{"compound": "PtTe5", "space_group": "P2/m, #10", "system": "[010]–[100] shear strain: +3.38%", "method": "PET-OMat-S (machine-learned potential)", "energy relative to the unstrained cell [meV/atom]": 2.917, "shear stress [GPa]": 0.851}
{"compound": "Cu2ZnHfS4", "space_group": "I-42m, #121", "system": "under biaxial strain of -0.8% in the (001) plane", "method": "PBEsol+U", "energy relative to the unstrained cell [meV/atom]": 0.637, "mean in-plane stress, positive in tension [GPa]": -0.649}
{"compound": "YSc2InN4", "space_group": "P4mm, #99", "system": "under biaxial strain of +0.75% in the (001) plane", "method": "MS0", "energy relative to the unstrained cell [meV/atom]": -0.101, "mean in-plane stress, positive in tension [GPa]": 2.393}
{"compound": "H4SnP2F2", "space_group": "C2/m, #12", "system": "under biaxial strain of -2% in the (001) plane", "method": "rVV10", "energy relative to the unstrained cell [meV/atom]": 2.384, "mean in-plane stress, positive in tension [GPa]": -1.349}
{"compound": "Ga3NAs2", "space_group": "I-4m2, #119", "system": "under biaxial strain of +1% in the (001) plane", "method": "MS-PBEl", "energy relative to the unstrained cell [meV/atom]": 1.547, "mean in-plane stress, positive in tension [GPa]": 1.058}
{"compound": "Ir2SbAsSe2", "space_group": "P21, #4", "system": "-2.25% strain along [001], no Poisson relaxation", "method": "PBEsol", "energy relative to the unstrained cell [meV/atom]": 9.817, "uniaxial stress, positive in tension [GPa]": -7.686}
{"compound": "zinc-blende BP", "space_group": "F-43m", "system": "-1% biaxial strain in the (110) plane", "method": "r2SCAN", "energy relative to the unstrained cell [meV/atom]": 3.495, "mean in-plane stress, positive in tension [GPa]": -4.699}
{"compound": "LaCuSnS3", "space_group": "P21/m, #11", "system": "+2% biaxial (001) strain at constant perpendicular cell length", "method": "r2SCAN", "remark": "doubtful: it relaxed to a cell whose proportions differ from the given one's by over 8%", "energy relative to the unstrained cell [meV/atom]": 5.104, "mean in-plane stress, positive in tension [GPa]": 1.578}
{"compound": "cubic strontium chloride", "system": "uniaxial [110] strain of -2.4%", "method": "rVV10", "energy relative to the unstrained cell [meV/atom]": 1.585, "uniaxial stress, positive in tension [GPa]": -0.734}
{"compound": "BaTiP2S8", "space_group": "P-3, #147", "system": "under biaxial strain of +1.5% in the (0001) plane", "method": "PBEsol", "energy relative to the unstrained cell [meV/atom]": 2.512, "mean in-plane stress, positive in tension [GPa]": 1.232}
{"compound": "BaPb3O4", "space_group": "I4mm, #107", "system": "uniaxial [100] strain of +0.75%", "method": "r2SCAN", "energy relative to the unstrained cell [meV/atom]": 0.316, "uniaxial stress, positive in tension [GPa]": 0.639}
{"compound": "Sn2Ge3S2Te3", "space_group": "Cm, #8", "system": "uniaxial [100] strain of -0.5%", "method": "PBEsol", "energy relative to the unstrained cell [meV/atom]": 0.089, "uniaxial stress, positive in tension [GPa]": -0.225}